Calculated properties

With r²SCAN, we obtain for Co3IrAl4 (space group Pmmm) an a-axis lattice constant of 2.894 angstrom, a b-axis lattice constant of 4.061 angstrom, a unit-cell edge length c of 8.096 angstrom, a ρ_calc of 8.325 g/cc, a ⟨dNN⟩ of 2.454 angstrom and an average nearest-neighbor distance around Al (CN = 8) of 2.491 angstrom. Calculations on SbP (space group P-1) with rVV10 yield a D(E) averaged from about 0.4 eV below to about 0.4 eV above EF of 0.225 states/eV per atom.